DFT results

Task: estimate the RPBE on r2SCAN geometries result for interstitial Mg (Mg(i)) diffusion in dinickel silicide in Pnma (b is the shortest and c the longest lattice vector) (remark: not checked against measurements; the whole cell distorts, so it may depend on the cell's size).
Answer: migration barrier (along [010]) 1.23 eV, migration barrier (in all three dimensions) 1.65 eV and solution energy at the highest saddle (against bulk Mg) 4.65 eV

Q: What does r2SCAN+rVV10 give for the etch step (*Si)GeCl3 + *Si-Cl → *Si-*Si + GeCl4(g), where the two that stay were already bonded before the step (GeCl4 leaving, with a neighbour's Cl; once the site has reacted with 2 HCl) on chlorine-passivated Si0.5Ge0.5(100)-2×1 surface with a single Cl bonded to every dimer atom (surface Ge with pre-reaction bonds to Cl of 2.15, 2.16 and 2.16 Å and to Si of 2.45 Å, of which the 2.45 Å one breaks, lateral cell area 1.22 nm²) (remark: includes the strain of a crowded layer; one random arrangement of the alloy; the saddle covers only part of the step; so low a frequency is only rough)?
A: The lower bound on the transition state's imaginary frequency is 173 cm-1.

Q: What does r2SCAN+rVV10 give for the Co(Sb) defect in BiSbTe3 in P2/m (alloy with ordered site occupancies)?
A: The distance from the Co atom to its nearest neighbour, Te (charge -2) is 2.70 Å and the displacement of the Co atom from the lattice site (charge -2) is 0.06 Å.

Task: estimate the DFT-r2SCAN result for an O atom (neighbours Ga at 1.89 Å (which has 3 O), Ga at 1.98 Å (5 O), Zn at 2.04 Å (4 O), Zn at 2.24 Å (5 O); 3.48 Å from the defect) at an O vacancy holding one H (charge 0; as H on metal; the missing O was bonded to 2 In, 1 Ga and 1 Zn; nearest metals In at 2.0 Å, Zn at 2.2 Å, Ga at 2.4 Å, In at 2.9 Å and Ga at 3.5 Å) in a-InGaZnO (In:Ga:Zn = 2:3:1) (remark: a learned potential made the glass; it may ionize in a larger cell; this form is never the stable one in HSE06).
Answer: net s spin on the atom (in its PAW sphere) 0.007 electrons and net p spin on the atom (in its PAW sphere) 0.099 electrons

Task: estimate the ωB97M-V/C-PCM//B3LYP-D4 result for solution-phase oxidation of the Ge-Ge linkage of GeH(OH)2-GeH3 (a molecular cluster representing germanium) by H2O2 together with HCl in water (stepwise oxidation by 1 molar preassociated etchant with 3 added explicit waters) (remark: this method missed its lab check; probably too high, as this functional overestimates saddles with a long O-O bond).
Answer: Gibbs energy of the second transition state relative to the separated reactants (Ge-O forms, Ge-Ge breaks, O-O breaks and H transfer, 25 °C) 140.4 kJ/mol

Q: What does DFT-r2SCAN give for the Pd vacancy on Si-terminated MnP-type PdSi(100) (ideal cut) (remark: this method missed its lab check on pure metals' adatoms; its lowest form is Si vacancy plus Si on Pd's site; another, rearranged cut of this plane is lower; this ideal face wouldn't be stable in equilibrium)?
A: The migration barrier (along [010]) is 1.24 eV, the saddle-point energy relative to the unreconstructed defect (along [010]) is 0.75 eV, the migration barrier (across [010]) is 1.42 eV, the migration barrier counted from the lowest metastable state on its path (across [010]) is 1.06 eV and the saddle-point energy relative to the unreconstructed defect (across [010]) is 0.94 eV.

Task: estimate the r2SCAN+rVV10 result for the reaction Co(HCOO)2* → Co(HCOO)2(g) at the added Co atom (originally bonded to 3 Co) on adatom on Co(0001) (1.31 nm^2 surface supercell) (remark: not checked against measurements; a state may be metastable).
Answer: desorption energy of the etch product 3.68 eV

Task: estimate the DFT-r2SCAN result for an In atom (bonded to 5 O; to 6 O without the defect; 3.14 Å from the defect) at interstitial H (charge -1; as H on metal; nearest metals Zn at 1.7 Å, Zn at 1.9 Å, In at 2.3 Å, Zn at 2.5 Å and Zn at 3.1 Å) in amorphous In-Ga-Zn oxide (In:Ga:Zn = 5:1:6) (remark: not checked against measurements; a learned potential made the glass; usually not the lowest form at this charge; includes a lasting rearrangement of the glass; without the cell's charged background, about 0.2 eV higher per unit of positive charge; with the core hole its sign may differ).
Answer: initial-state In 1s binding-energy shift (relative to its element's mean in the defect-free film) -0.22 eV and initial-state In 1s binding-energy shift (relative to the same atom without the defect) -0.12 eV